First-principles data

We ran PBEsol+SOC on indium lead manganese chloride (In<sub>2</sub>PbMnCl<sub>6</sub>) (space group R-3) and found that its maximum atom-resolved spin moment is 4.381 μB and its maximum absolute site-resolved orbital moment m<sub>orb</sub> is 0.007 μB. We ran HSE on intermetallic Fe<sub>2</sub>PtNi (space group I-4m2) and found that its near-Fermi-level density of states (DOS, window half-width ≈ 0.2 eV) is 0.414 states/eV per atom, its spin polarization around the Fermi energy is -55.41 % and its maximum atom-resolved spin moment is 3.422 μB. When Ru5Ni2 (space group R-3m) is calculated with vdW-DF3-opt1, the near-Fermi-level density of states (DOS, window half-width ≈ 0.2 eV) is 1.309 states/eV per atom. When BaCuSi (space group P-6m2) is calculated with r2SCAN+SOC, the near-Fermi-level density of states (DOS, window half-width ≈ 0.2 eV) is 0.714 states/eV per atom and the average Fermi velocity is 3.996 10⁵ m/s. We ran OFR2 on a (110)-oriented film of intermetallic NbPdZn<sub>2</sub> (slab thickness of about 8 Å, surface indexed in the ordered cell) and found that its near-Fermi-level density of states (DOS, window half-width ≈ 0.2 eV) is 0.669 states/eV per atom. We ran HSE on the (100) Ba<sub>5</sub>SSe<sub>4</sub> surface (space group Immm) (d<sub>slab</sub> = 9.2 Å) and found that its E<sub>surf</sub> is 0.6 J/m². When a neutral gold-site vacancy (VAu) (site 4 of 4) in intermetallic Au<sub>3</sub>CuSn<sub>4</sub> (space group P-3m1) (48 atoms/cell) is calculated with r2SCAN+SOC, the near-Fermi-level density of states (DOS, window half-width ≈ 0.4 eV) is 0.349 states/eV per atom. We ran r²SCAN on a Zn substitutional on Cu in CuNi3CaB (space group P6/mmm) (substituted fraction x = 1/6) and found that its unit-cell edge length a is 5.068 Å, its unit cell dimension c is 6.763 Å, its mean distance between the dopant and its 6 nearest neighbours is 2.500 Å and its change in average atomic volume is 0.452 %. We ran HSE on the (110) surface of PdAl4Si (space group I41/amd) (8.4 Å film) (remark: doubtful: it includes the strain energy of another functional's geometry) and found that its E<sub>surf</sub> is 1.1 J/m². When an atomically thin sheet of AsP (space group P2<sub>1</sub>/m) (1 layer thick) is calculated with optB86b-vdW, the ionization energy is 5.7 eV. We ran MACE-MPA-0 (machine-learned potential) on a neutral Sc vacancy (site 2 of 2) in Sc2In3AlN6 (space group Pmm2) (48-atom cell, from the pure elements) and found that its ΔE<sub>f</sub> is 6.2 eV. When aluminum-site mercury (HgAl) in B2 iron monoaluminide (25% Hg substitution) is calculated with vdW-DF-cx+SOC (remark: doubtful: the result may owe much to the strain of another method's geometry), the near-Fermi-level density of states (DOS, window half-width ≈ 0.4 eV) is 1.267 states/eV per atom, the total spin moment per cell is 4.274 μB and the maximum atom-resolved spin moment is 1.169 μB. We ran TASK on silver-site cadmium (CdAg) in potassium silver zirconium selenide (KAg<sub>3</sub>ZrSe<sub>4</sub>) (space group P-43m) (16.7% Cd substitution) and found that its computed maximum bandgap in the neighbourhood of the Fermi energy is 1.729 eV and its computed energy separation between the highest filled and lowest empty states is 0.000 eV. We ran r²SCAN on barium copper oxide (Ba<sub>2</sub>Cu<sub>3</sub>O<sub>5</sub>) (space group Cmmm) and found that its E<sub>form</sub> is -1.6 eV/atom. When an atomically thin sheet of copper molybdenum bromide (Cu<sub>2</sub>MoBr<sub>6</sub>) (space group R-3) (1 layer thick) is calculated with r2SCAN+rVV10, the near-Fermi-level density of states (DOS, window half-width ≈ 0.2 eV) is 0.672 states/eV per atom, the spin polarization around the Fermi energy is 98.46 % and the maximum atom-resolved spin moment is 2.036 μB. We ran MVS on the (100) surface of VSiSb (space group P4/nmm) (5.3 Å film) and found that its spin polarization around the Fermi energy is -43.84 % and its maximum atom-resolved spin moment is 1.788 μB. When NiO (R-3m) is measured, the ordered moment is 2 μB (rhombohedral, for Ni, neutron diffraction). When nickel(II) oxide (space group R-3m) is calculated with BLYP+U, the maximum atom-resolved spin moment is 1.723 μB. When the (110) surface of V5Cr4 (space group I4/mmm) (6.1 Å film) is calculated with DFT-LDA (remark: doubtful: it includes the strain energy of another functional's geometry), the E<sub>surf</sub> is 3.3 J/m². We ran SevenNet-l3i5 (machine-learned potential) on Al<sub>5</sub>P<sub>2</sub>Sb<sub>3</sub> (space group I-4m2) and found that its single-crystal elastic constant C44 is 32.76 GPa, its Poisson's ratio (Hill) is 0.309, its empirically estimated Vickers hardness is 3.990 GPa, its isotropic aggregate V<sub>P</sub> is 5.187 km/s, its polycrystalline shear wave velocity is 2.727 km/s and its elastic-constant Debye temperature T<sub>D</sub> is 305.4 K. We ran GGA-PBEsol on neutral antisite zinc on the cadmium sublattice (ZnCd) (site 2 of 2) in magnesium cadmium zinc sulfide (Mg<sub>2</sub>Cd<sub>2</sub>Zn<sub>3</sub>S<sub>7</sub>) (space group P1) (relative to the pure elements, supercell of 28 atoms) and found that its ΔE<sub>f</sub> is -0.3 eV. When intermetallic Zr<sub>2</sub>AuAg (space group I4/mmm) is calculated with r²SCAN, the unit-cell edge length a is 4.303 Å, the unit cell dimension c is 8.424 Å, the density is 10.38 g/cm^3, the average nearest-neighbour interatomic distance is 3.010 Å and the shortest interatomic distance is 3.010 Å. When Ag<sub>4</sub>Cd<sub>2</sub>Sn<sub>2</sub>Te<sub>7</sub>Se (space group Cm) (mid pair) is calculated with revPBE0 (remark: doubtful: it includes the strain energy of another functional's geometry), the binding energy E<sub>b</sub> of the defect pair (negative for attraction) is -0.004 eV. When a neutral Nb vacancy (site 2 of 3) in Nb5C2 (space group P-1) (28-atom cell, C-rich) is calculated with GGA-PBEsol, the ΔE<sub>f</sub> is 3.4 eV. We ran MACE-MPA-0 (machine-learned potential) on the (100) surface of K2TlPO4 (space group Imm2) (14.2 Å film) and found that its E<sub>surf</sub> is 0.4 J/m².